DFT results

When an isolated pair of neutral K and Re atoms (lowest electronic state found) is calculated with scalar-relativistic r²SCAN, the energy of the next electron configuration found above the lowest (0.9 Å apart) is 0.37 eV, the energy of the next electron configuration found above the lowest (1.2 Å apart) is 0.88 eV, the energy of the next electron configuration found above the lowest (1.3 Å apart) is 0.19 eV, the energy of the next electron configuration found above the lowest (1.5 Å apart) is 0.04 eV, the energy of the next electron configuration found above the lowest (1.6 Å apart) is 0.33 eV and the energy of the next electron configuration found above the lowest (1.8 Å apart) is 0.53 eV. When a Ge dangling bond (backed by three Ge) near the interface of GeO2 on Ge(001) (0.9 Å into the Ge from interface 1, total charge 0, reaction: Ge• + H2 → Ge-H + H) is calculated with RPBE + transition-state theory with a kT/h prefactor (remark: one path at one site in one model; not checked against measurements), the log10 of the zero-point-corrected forward rate per second (at 125 °C) is -7.1 and the log10 of the zero-point-corrected forward rate per second (at 400 °C) is 1.3. We ran PBEsol ΔSCF on r²SCAN+rVV10 geometries on a C atom (in C4F2; bonded to C, and to N and 2 Ta of the surface) of reacted hexafluorobutadiene (split into C4F2 (on N and Ta) and 4 × F (on Ta)) on bare cubic TaN(100), distorted (coverage 0.65 per nm²) (remark: not checked against measurements; the thin slab distorts; the surface is metastable, as it has a lower form; the slab is probably too thin, so it may be 0.4 eV off; other products may be lower) and found that its core-level C 1s binding-energy shift (relative to C bonded to 2 F and C in gaseous C4F6, after adding the adsorbate-free surface's work function) is -8.02 eV. When monoclinic P21/c HfO2 with 6.25% Y substitution on the cation sublattice and, on the O sublattice, 1.56% charge-compensating plus 1.56% uncompensated vacancies (0 GPa, Hf30Y2O62 quasirandom supercell, single configuration) is calculated with r²SCAN (remark: not checked against measurements), the energy relative to the polar Pca21 phase is -44.6 meV per formula unit. We ran HSE06-D3(BJ)//r²SCAN+rVV10 on the ligand transfer F* + Hhfac → hfac* + HF, which hands hfac to a top Y atom (originally bonded to 8 F) on YF3 (010) (1.66 nm² surface cell) (remark: r2SCAN+rVV10 missed its lab check on barriers; the product has a lower form) and found that its overall barrier (largest rise from any state to a later one, desorption included) is 1.18 eV. We ran HISS + one-dimensional multiphonon theory with HSE06 coupling on Ag_Ga in wurtzite GaN [P63mc, no. 186] (μ_tot(q = 0) = 2 μB, μ_tot(q = -1) = 1 μB) (remark: from an extrapolated curve; other routes probably dominate; such values missed their lab check badly, and real capture can be far faster) and found that its direct multiphonon capture cross-section at 300 K (hole capture at charge -1) is 2.1e-18 cm². We ran r²SCAN on oxygen interstitial (O_i) in a-In-Ga-Zn-O with In:Ga:Zn = 1:3:6 (charge -2, as an oxide ion, with O bonded to Zn at 1.95 Å, Zn at 1.99 Å, Zn at 2.07 Å, Ga at 2.11 Å) (remark: a learned potential made the glass) and found that its highest harmonic wavenumber of the defect's atoms, with the host held is 490 cm-1 and its Bader charge of that O is -1.31 e. When a C atom (bonded to O and Mo, and to Ni of the surface) of intact adsorbed Mo(CO)6 on bare (010) surface of NiSi (space group Pnma, b < a and b < c) (0.89 nm⁻² coverage) is calculated with PBEsol ΔSCF on r²SCAN+rVV10 geometries (remark: not checked against measurements; the thin slab distorts; the surface is metastable, as it has a lower form; at best metastable, as a reacted form is lower; a bond of the surface opens), the core-level C 1s binding-energy shift (relative to C bonded to O and Mo in gaseous hexacarbonylmolybdenum, after adding the adsorbate-free surface's work function) is -3.19 eV. When the gas-phase dipolar dissociation e⁻ + Co(CO)2(NO)(N2) → Co(CO)2(NO)⁻ + N2⁺ + e⁻ is calculated with ωB97M-V//ωB97X-D3(BJ) (remark: not checked against measurements; spin-contaminated), the thermochemical threshold energy at 0 K is 14.85 eV. We ran ωB97M-V/SMD//B3LYP-D4 on the Si–N scission reaction between F⁻ and a water-solvated silicon nitride cluster (SiF3-N(SiH3)2) (3 added explicit waters, c(etchant) = 1 mol/L, along the associative path) (remark: this method missed its lab check; no saddle was found, so a constrained structure stands in for it; in ωB97M-V/SMD it lies below a neighboring minimum, so is no barrier from that side) and found that its Gibbs energy of the first transition state relative to the separated reactants (Si-F forms, 25 °C) is 32.2 kJ/mol. We ran r²SCAN+rVV10 on C at the CSL interface of Ru(0001) with two graphene layers (one solute per 0.82 nm² of interface, 13:16 surface-cell match, rotation angle 13.9°, graphene under -1% and -1% in-plane strain) (remark: the same calculation in r2SCAN missed its lab check; an idealized interface, with no sites tried inside the graphene; may not be fully relaxed) and found that its Rice-Wang change in the work of separation per solute atom (negative if embrittling) (solute on the graphene fracture surface) is 5.11 eV and its change in the work of separation per area (solute on the graphene fracture surface) is 1.00 J/m². When Sn-substituted perovskite CaTiO3 (1 Sn on Ti sites per 8 formula units) (stress-free, space group P1, pseudocubic axes a ≤ b ≤ c) is calculated with GGA-PBEsol (remark: not checked against measurements; functionals disagree on how polar it is; includes local shifts around the defects), the mean polar displacement of Ti along a is 0.001 Å, the mean polar displacement of Ti along b is 0.039 Å and the mean polar displacement of Ti along c is 0.042 Å. We ran ωB97X-D3(BJ) on gaseous ZrCl3(OCH2CF3)⁻ (doublet, anion of: trichloro(2,2,2-trifluoroethoxo)zirconium) and found that its largest Cl-Zr-O angle is 140 degrees. When HfCl4 adsorbed on a full inhibitor layer of benzenethiol (bound by PhSH + OH* → C6H5S* + H2O; 4.2 per nm²) on a-HfO2 slab with 6.7 surface OH per nm² (1.19 nm² supercell) is calculated with optB88-vdW//r²SCAN+rVV10 (remark: not checked against measurements; includes a rearrangement of the surface; one patch of a glass that a learned potential made), the molecular adsorption energy (negative if bound) is -0.55 eV. When w-AlN with 18.8% Zr and 6.25% compensating vacancies on the cation sublattice (0 GPa, Al36Zr9N48 quasirandom supercell, single configuration) is calculated with GGA-PBEsol (remark: not checked against measurements), the lattice constant a is 3.230 Å and the lattice constant c is 4.950 Å. We ran harmonic transition-state theory on r²SCAN+rVV10//rev-vdW-DF2 on SiH3(a) → SiH2(a) + H(a) on the Si-terminated (10-12) face of NbSi2 (remark: the same calculation in rev-vdW-DF2 missed its lab check on barriers) and found that its log10 of the forward rate constant in s⁻¹ (200 °C) is 11.9, its log10 of the forward rate constant in s⁻¹ (300 °C) is 12.1, its log10 of the forward rate constant in s⁻¹ (400 °C) is 12.3 and its log10 of the backward rate constant in s⁻¹ (300 °C, per site at unit coverages) is 8.2. We ran B2GP-PLYP-D3(BJ)//ωB97X-D3(BJ) on the gas-phase dissociative ionization e⁻ + ZrF3(NH2) → ZrF3 + NH2⁺ + 2 e⁻ (remark: not checked against measurements) and found that its thermochemical threshold energy at 0 K is 15.44 eV. When N migration by the interstitial mechanism in IrSi [Pnma] (at the highest saddle for diffusion along [010], N next to 2 Si) is calculated with r²SCAN (remark: rough, from a coarse k-mesh), the relaxation volume is 8.1 Å³. We ran rev-vdW-DF2 on TiF3 adsorbed on an aluminum-terminated γ-TiAl(110) slab (remark: this method missed its lab check on binding energies) and found that its harmonic free energy of adsorption at 10 Pa (200 °C) is -1.26 eV, its harmonic free energy of adsorption at 10 Pa (300 °C) is -0.98 eV and its harmonic free energy of adsorption at 10 Pa (400 °C) is -0.70 eV. When the reaction Ti(CH3CH(CH3)O)4(g) + 3 Al(C2H5)3(g) → Al3Ti(s) + 4 CH3C(CH3)O(g) + 9 C2H4(g) + 13/2 H2(g) is calculated with rev-vdW-DF2 (remark: this method missed its lab check, putting depositions too far uphill), the electronic reaction energy is 13.59 eV, the reaction free energy with each gas at 1 bar (200 °C) is 1.57 eV, the reaction free energy with each gas at 1 bar (300 °C) is -0.53 eV and the reaction free energy with each gas at 1 bar (400 °C) is -2.61 eV. When OH⁻-mediated Si–C bond scission in the SiCN model cluster Si(NH2)3-CH2SiH3 in water (3 added explicit waters, c(etchant) = 1 mol/L, along the associative path) is calculated with B3LYP-D4/C-PCM (remark: this method missed its lab check), the Gibbs energy rise at 25 °C (between the two points that set ωB97M-V's barrier) is 125.7 kJ/mol. We ran rev-vdW-DF2 on the reaction Al(iPr-amd)I* → Al(iPr-amd)* + I* on Al-terminated θ-CuAl2(001) (iPr-amd: N,N'-diisopropylacetamidinate) and found that its Al-I distance in the transition state (breaking bond) is 3.90 Å, its magnitude of the transition state's imaginary frequency (rigid slab) is 26 cm-1, its net Bader charge on the adsorbate in the transition state is -1.98 e and its zero-point correction to the forward barrier is -0.02 eV. We ran transition-state theory with Eckart tunneling on CCSD(T)//ωB97X-D3(BJ) on the gas-phase insertion Si(CH3)3(N(CH3)2) + SiH2 → CH3N(CH3)Si(CH3)2SiH2CH3 (remark: the same calculation in ωB97M-V missed its lab check on rates; may be far slower at low pressure) and found that its log10 of the rate constant in cm³ molecule⁻¹ s⁻¹ (100 °C, high-pressure limit) is -20.4, its log10 of the rate constant in cm³ molecule⁻¹ s⁻¹ (200 °C, high-pressure limit) is -19.3, its log10 of the rate constant in cm³ molecule⁻¹ s⁻¹ (300 °C, high-pressure limit) is -18.5 and its log10 of the rate constant in cm³ molecule⁻¹ s⁻¹ (400 °C, high-pressure limit) is -18.0. We ran DFT-LDA on Ge-doped monoclinic ZrO2 (P21/c) with 3.12% of cation sites substituted (0 GPa, Zr31GeO64 quasirandom supercell, single configuration) and found that its mean static permittivity (at fixed strain) is 19.5, its lowest principal static permittivity (at fixed strain) is 16.1, its middle principal static permittivity (at fixed strain) is 20.1 and its highest principal static permittivity (at fixed strain) is 22.2. We ran PBEsol on r²SCAN geometries on the intrinsic stacking fault on (111) in CdTe [F-43m] (under 2% tensile biaxial strain in the plane) (remark: not checked against measurements) and found that its fault energy is 14.2 mJ/m². We ran ωB97M-V//ωB97X-D3(BJ) on gaseous NEtMe2 (name: ethyldimethylamine) and found that its vertical ionization energy is 8.35 eV and its adiabatic ionization energy is 7.60 eV. When gaseous Ru(CO)(CNMe) (name: carbonyl(methyl isocyanide)ruthenium) is calculated with PBE0-D3(BJ)//ωB97X-D3(BJ) (remark: not checked against measurements; a ground state's spin is unsure), the vertical ionization energy is 6.64 eV, the adiabatic ionization energy is 6.34 eV, the vertical electron affinity is 0.53 eV and the adiabatic electron affinity is 0.93 eV. We ran transition-state theory on optB88-vdW//r²SCAN+rVV10 on the reaction AcOH → C2H3O* + O* + H* (in which further bonds part too; AcOH = acetic acid) on bare Mo(110) (1.12 nm² cell, gas at 10 Pa) (remark: r2SCAN+rVV10 missed its lab check on sticking probabilities; other bonds change too; the adsorbed molecule has a nearly broken bond) and found that its log10 of the net rate per site in s⁻¹, ignoring competing reactions (150 °C) is 4.5, its log10 of the net rate per site in s⁻¹, ignoring competing reactions (250 °C) is 4.5, its log10 of the net rate per site in s⁻¹, ignoring competing reactions (350 °C) is 4.4 and its log10 of the net rate per site in s⁻¹, ignoring competing reactions (450 °C) is 4.4. We ran TASK on r²SCAN geometries on SiGe (F-43m) with In on 1.56% of the Ge sites (3.7×10²⁰ cm⁻³) (ordered alloy, periodic array of neutral dopants, at the undoped r2SCAN lattice, no spin-orbit coupling) (remark: not checked against measurements) and found that its shift of the valence band edge on doping (aligned at the host's cores) is 0.117 eV, its spectral weight kept by the valence band edge is 89 %, its share of the valence band edge on In is 4.5 %, its shift of the conduction band edge on doping (aligned at the host's cores) is 0.028 eV, its spectral weight kept by the conduction band edge is 99 % and its share of the conduction band edge on In is 0.4 %. When the gas-phase reaction Ir(EtCp)(chd) + H2 → IrH(chd) + EtCpH (chd: 1,3-cyclohexadiene) is calculated with transition-state theory on r²SCAN-D4//PBE0-D3(BJ) (remark: not checked against measurements; the saddle lies below the separated products; oxidative addition wasn't searched), the log10 of the rate per molecule in s⁻¹ under 100 Pa of the co-reactant (200 °C) is -15.1, the log10 of the rate per molecule in s⁻¹ under 100 Pa of the co-reactant (300 °C) is -10.6 and the log10 of the rate per molecule in s⁻¹ under 100 Pa of the co-reactant (400 °C) is -7.5. When H3PO4-mediated Si–O bond cleavage of Si(OH)2F-OH in water (3 added explicit waters, c(etchant) = 1 mol/L, along the associative path) is calculated with ωB97M-V/SMD//B3LYP-D4 (remark: this method missed its lab check), the Gibbs energy barrier at 25 °C (largest rise from the reactants or any minimum reached first) is 41.6 kJ/mol, the log10 of the Eyring rate per bond in s⁻¹ (25 °C, 1 mol/L of etchant) is 5.5 and the log10 of the second-order Eyring rate constant per bond in L mol⁻¹ s⁻¹ (25 °C, dilute limit) is 5.5. When Ca_Ti in anatase (TiO2) is calculated with DD-RSH-CAM, the distance from the Ca atom to its nearest neighbour, O (charge -2) is 2.15 Å and the displacement of the Ca atom from the lattice site (charge -2) is 0.00 Å.